Computed values

adsorbed AlCl on Ir(111) by rev-vdW-DF2 -> shortest adsorbate-to-substrate Al–Ir bond distance 2.49 angstrom, Al–Cl bond distance in the adsorbate 2.09 angstrom
Al(EtCp)(CH3) adsorbed on Al/Ir-terminated IrAl(110) by rev-vdW-DF2 -> shortest adsorbate-to-substrate Al–Ir bond distance 2.53 angstrom, shortest bond between an Al atom of the adsorbate and an Al atom of the surface 2.58 angstrom, shortest adsorbate-to-substrate C–Ir bond distance 2.21 angstrom, shortest adsorbate-to-substrate C–Al bond distance 2.26 angstrom, longest Al–C bond in the adsorbed species 2.22 angstrom, maximum C-C bond length within the adsorbate 1.53 angstrom